Calculated properties

Q: What does LDA give for RbTe [Pbam] (+2.4% uniaxial strain along [100], other dimensions held)?
A: The hole eff. mass (directional harmonic avg.) is 0.564 m₀, the strain energy is 1.705 meV per atom and the uniaxial stress σ (positive in tension) is 0.614 GPa.

Task: estimate the rVV10 result for C$_{10}$H$_{8}$I$_{2}$N$_{2}$Pt [C2/c] (remark: doubtful).
Answer: hole eff. mass (directional harmonic avg.) 2.755 m₀

Task: estimate the PBEsol result for Te2SeSO8 [Cm] (+1% uniaxial strain along [010]) (remark: doubtful).
Answer: hole eff. mass (directional harmonic avg.) 2.812 m₀

Q: What does PBEsol+D3 give for C$_{9}$H$_{7}$N$_{3}$OSe [P$\bar{1}$] (remark: doubtful)?
A: The hole eff. mass (directional harmonic avg.) is 4.127 m₀.

Q: What does r²SCAN give for FeSbTe [P21/c] (+2.25% uniaxial strain along [100])?
A: The hole eff. mass (directional harmonic avg.) is 0.693 m₀, the strain energy is 6.267 meV per atom and the uniaxial stress σ (positive in tension) is 4.336 GPa.

Task: estimate the PBEsol result for RbLiZnTe$_{2}$ [I$\bar{4}$m2] (remark: doubtful).
Answer: hole eff. mass (directional harmonic avg.) 0.447 m₀

Q: What does PBEsol give for LaYScAlO$_{6}$ [R3]?
A: The hole eff. mass (directional harmonic avg.) is 1.796 m₀.

Task: estimate the SCAN+rVV10 result for SrCdSSe [R3m].
Answer: hole eff. mass (directional harmonic avg.) 0.557 m₀

Task: estimate the r²SCAN+rVV10 result for C$_{12}$H$_{16}$CdN$_{2}$S$_{8}$ [C2/m] (under biaxial strain of -1.6% in the (010) plane) (remark: doubtful).
Answer: hole eff. mass (directional harmonic avg.) 2.857 m₀

Task: estimate the PBEsol result for Eu$_{2}$CN$_{2}$Cl$_{2}$ [C2/m] (remark: doubtful).
Answer: hole eff. mass (directional harmonic avg.) 4.931 m₀

Q: What does r²SCAN give for BeCdSnO$_{4}$ [P$\bar{4}$2c]?
A: The hole eff. mass (directional harmonic avg.) is 1.382 m₀ and the energy relative to the ordered I$\bar{4}$ structure is 35.74 meV per atom.

Task: estimate the MS-PBEl result for Au2HPSe4 [P1].
Answer: hole eff. mass (directional harmonic avg.) 1.154 m₀